Simulation summary

At the TM level, the Zr₂Nb₂CN₃ (112̄0) surface (space group #160) (7.9 Å film) (remark: doubtful: it includes the strain energy of another functional's geometry) shows a surface energy of 2.98 J/m2. At the MACE-MPA-0 (machine-learned potential) level, a neutral vacant oxygen site (site 6 of 8) in Ti₃SiO₈ (space group #8) (36-atom cell, from the pure elements) shows a formation energy of 4.06 eV. According to mBEEF, Ta₆Mo (space group #148) has a density of states within about 0.2 eV of the Fermi level of 1.129 states/eV per atom. At the DFT (LDA) level, Ba₂Sn₃O₈ (space group #12) shows a hole mass (harmonic mean over directions) of 2.166 m_e. According to hybrid DFT (HSE06), the (100) surface of CsNa2CuS2 (space group I4/mmm) (7.4 Å film) (remark: doubtful: the cells may differ in a second way, such as a distortion that only some of them made, so their differences needn't come from the stated change) has a theoretical band gap of 2.39 eV. According to DFT-PBEsol, the HfTaSi (0 0 1) surface (space group #139) (14.5 Å film) has a density of states within about 0.2 eV of the Fermi level of 0.560 states/eV per atom. At the optB86b-vdW level, a nanosheet of Pt₃PdSe₈ (space group #166) (1 layer) shows an ionization energy of 5.74 eV. According to vdW-DF2, a nanosheet of HfSeTe (space group #164) (1 layer) (remark: doubtful) has an ionization energy of 4.98 eV. At the DFT (r2SCAN) level, the Sc₆ZnAl₅ (0 1 0) surface (space group #65) (7.1 Å film) shows a work function of 4.12 eV. At the DFT (r2SCAN) level, a neutral H interstitial in Mn6N (space group C2/m) (28-atom cell) shows a density of states within about 0.4 eV of the Fermi level of 1.070 states/eV per atom. According to hybrid DFT (HSE06), K₄NiPdTe₄ (space group #12) (remark: doubtful: it includes the strain energy of another functional's geometry) has a formation energy of -0.91 eV/atom. At the hybrid DFT (HSE06) level, a neutral H interstitial in Mg3Y3CuGe2 (space group P-62m) (27-atom cell) shows a density of states within about 0.4 eV of the Fermi level of 0.311 states/eV per atom. According to TM, Sr4PtPd5P6 (space group Immm) has a density of states within about 0.4 eV of the Fermi level of 0.369 states/eV per atom. At the BEEF-vdW level, the Hg₂NbF₆ (101̄0) surface (space group #162) (17.3 Å film) (remark: doubtful: it includes the strain energy of another functional's geometry) shows a surface energy of 0.13 J/m2. According to SevenNet-l3i5 (machine-learned potential), neutral nickel on the hafnium site (14-fold site) in Hf₆NiTe₂ (space group #157) (27-atom cell, from the pure elements) has a formation energy of 0.75 eV. At the DFT-PBEsol level, the Sr₃Al₂Sn₂ (1 0 0) surface (space group #71) (8.9 Å film) shows a work function of 3.39 eV. At the BEEF-vdW level, the Zr₂ZnAl (0 1 0) surface (space group #38) (6.7 Å film) (remark: doubtful: it includes the strain energy of another functional's geometry) shows a surface energy of 1.74 J/m2. At the MS0 level, the Mg₃Y₂Au₄ (101̄0) surface (space group #164) (12.3 Å film) (remark: doubtful: the cell's symmetry or starting geometry may have kept it from a lower structure) shows a work function of 3.26 eV. At the hybrid DFT (HSE06) level, a neutral vacant calcium site in CaPd₃S₄ (space group #223) (32-atom cell) (remark: doubtful) shows a net spin moment of the cell of 0.250 μB and a largest spin moment on one atom of 0.010 μB. According to DFT (r2SCAN), a neutral vacant zinc site (site 2 of 4) in Cd₂Zn₄S₃Se₃ (space group #6) (24-atom cell, from the pure elements) has a formation energy of 4.03 eV. At the DFT (LDA) level, Sc₂MnFeCGe₂ (space group #8) shows a net magnetic moment of 0.11 μB/atom. At the optB88-vdW level, a (001) film of Rh2B (about 8 Å thick, with Pd for the outermost Rh) shows a theoretical band gap of 0.00 eV. According to DFT (r2SCAN), substitutional silicon on the arsenic site in a sheet of InAsS₃ (1 in 4) (remark: doubtful) has a net spin moment of the cell of 0.333 μB and a largest spin moment on one atom of 0.072 μB. According to SG4, a nanosheet of SnBiSbTe₄ (space group #10) (1 layer) has an ionization energy of 4.83 eV. At the PET-OMat-S (machine-learned potential) level, VMoSiGe₃ (space group #8) shows a formation energy of -0.18 eV/atom. According to SevenNet-0 (machine-learned potential), Cu₂SnTeS₂ (space group #9) has a bulk modulus of 52 GPa. According to hybrid DFT (HSE06), the Mg₂Zn₃S₄Se (1 0 0) surface (space group #119) (3.9 Å film) has a mean distance to the nearest neighbour of 2.300 Å, a distance between the film's outermost nuclei of 2.759 Å and a shortest distance between two atoms of 2.249 Å. According to hybrid DFT (HSE06), the ordered Ga₀.₄Al₀.₆P (1 0 0) surface (space group #5) (8.6 Å film) has a mean distance to the nearest neighbour of 2.336 Å, a distance between the film's outermost nuclei of 7.917 Å and a shortest distance between two atoms of 2.307 Å. At the AM05 level, substitutional sulfur on the oxygen site (5-fold site) in Ba₂YZrO₆ (space group #12) (1 in 18) (remark: doubtful: it includes the strain energy of another functional's geometry) shows a substitution energy of 2.85 eV. At the DFT (r2SCAN) level, neutral gallium on the indium site (site 1 of 2) in In₂Ga₃BAs₆ (space group #25) (24-atom cell, from the pure elements) shows a formation energy of -0.30 eV. According to hybrid DFT (HSE06), the Cs₂GeSeTe (0 1 0) surface (space group #11) (8.8 Å film) has a theoretical band gap of 1.47 eV. At the DFT (LDA) level, the Y₃GeTe₂ (101̄0) surface (space group #164) (11.0 Å film) (remark: doubtful: it includes the strain energy of another functional's geometry) shows a surface energy of 1.24 J/m2.